Simulation summary

Crystal & Space group & Method & Result \\
\hline
CuNiF$_2$ & No. 166 & r2SCAN+U+rVV10 & current spin polarization 2 % \\
WP$_4$O$_{13}$ & No. 2 & HSE06 & calculated energy gap 3.37 eV \\